Calculated properties

Calculations on neutral V(Zn) in Te₄TiZn (#10) (24-atom supercell) with GGA-PBEsol yield a density of states within about 0.4 eV of the Fermi level of 0.541 states/eV per atom.